Simulation summary

## Cu2HgGeSeTe3 (Cm), +1.2% biaxial strain in the (001) plane
WC results
density of states within about 0.2 eV of the Fermi level: 0.065 states/eV per atom

## Nb4Co4SiGe3 (P-43m)
PET-OMat-S (machine-learned potential) results
lowest optical phonon at the zone centre (negative if imaginary): 135.1 cm⁻¹

## Ba4Au2AsP (P2/m)
r2SCAN results
lowest optical phonon at the zone centre (negative if imaginary): 28.35 cm⁻¹

## InAs4Al2N7 (R3m)
PET-OMAD-S (machine-learned potential) results
lowest optical phonon at the zone centre (negative if imaginary): -30.01 cm⁻¹

## tin(II) telluride (P63/mmc)
HSE06 results
density of states within about 0.2 eV of the Fermi level: 0.098 states/eV per atom

## Au2AgZn (P4/mmm)
r2SCAN+D3(BJ) results
remark: doubtful: it includes the strain energy of another functional's geometry
formation energy: -0.16 eV per atom

## KLiZn3O4 (Cm), +1.5% biaxial strain in the (001) plane, other dimensions held
LDA results
hole mass (harmonic mean over directions): 1.078 m_e

## tungsten diarsenide (Pa-3)
WC results
remark: doubtful: it includes the strain energy of another functional's geometry
formation energy: 0.57 eV per atom